{"compound": "Zn4SSe2Te", "space_group": "P-4m2, no. 115", "method": "PBEsol+U+SOC", "lowest q = 0 optical phonon frequency ν_opt (minus sign if imaginary) [cm-1]": 50.45}
{"compound": "Cs2KMoBrF5", "space_group": "I4mm", "method": "HSE", "largest local magnetic moment (spin contribution) [μ_B]": 1.981}
{"compound": "Sn3GeO8", "space_group": "R-3", "method": "GGA-PBEsol", "remark": "without LO-TO splitting", "top zone-centre optical mode [cm-1]": 664}
{"compound": "Zr3N2", "space_group": "R-3c", "method": "HSE", "volume [A^3/atom]": 14}